Simulation summary

Q: What does HSE06 give for the (010) surface plane of strontium vanadium nitride Sr2VN3 (space group C2/c, monoclinic) (terminated by 2 Sr, with 2 N beneath, from the bulk band edges)?
A: The electron affinity χ is 0.18 eV.